- HfCl<sub>4</sub>/α-quartz SiO<sub>2</sub>(0001), geminal silanol density 9.7 nm⁻², undissociated, 0.70 molecules/nm²: HSE06-D3//r2SCAN+rVV10 (remark: the same calculation in r2SCAN+rVV10 missed its lab check) binding energy to the surface (negative if bound) -1.16 eV